| formula | symmetry | functional | net magnetic moment [μB per atom] |
|---|---|---|---|
| AgF₆LuPb | P312 | hybrid DFT (HSE06) | 0.00 |
| Se | Pm3̄m | r2SCAN+D3 | 0.00 |